First-principles data

formula  case  functional  remark  A_iso(¹³⁹La) [MHz]  anisotropic ¹³⁹La hyperfine coupling constant b (A∥ = a + 2b) [MHz]
hexagonal La2O3  strontium–yttrium defect pair (SrLa–YLa), charge 0, spin 1/2, about C1 symmetry, nucleus: La with 7 O at 2.32 to 2.79 Å, 4.77 Å from the atom with the most spin  PBEsol on HSE06 geometries  a lower, rearranged state exists; the isotropic part lacks core polarization  -1.34  6.62